monoclinic hafnium oxide (P21/c), S at the O position (SO), on O bonded to 3 Hf at 2.08 Å on average, magnetization 1 μB per cell at charge +1 and 0 μB per cell at charge 0 by DD-r2SCAN (remark: it has rearranged away from the named sites; one charge is never the lowest (negative U)) → configuration coordinate displacement ΔQ for the +1/0 transition 3.03 amu^½ Å, largest atomic displacement between the +1 and 0 charge states 0.36 Å
4H-SiC (P63mc), Be on Si's site, on the hexagonal site of Si, net spin 2 μB at charge 0 and 1 μB at charge -1 by HISS (remark: the spin is unsure) → configuration coordinate displacement ΔQ for the 0/-1 transition 1.17 amu^½ Å, largest atomic displacement between the 0 and -1 charge states 0.26 Å